Calculated properties

Within DFT-r2SCAN, Ba2Zn3Ga (space group Fmmm) is found to have a bulk modulus of 33 GPa.

Co2AlSi (space group P4/mmm) was studied in DFT-r2SCAN, where its bulk modulus equals 214 GPa.

Within DFT-r2SCAN, La2InGa2 (space group Cmmm) is found to have a bulk modulus of 55 GPa.

Within DFT-r2SCAN, Sc3Ir2Ag (space group P4/mmm) is found to have a bulk modulus of 130 GPa.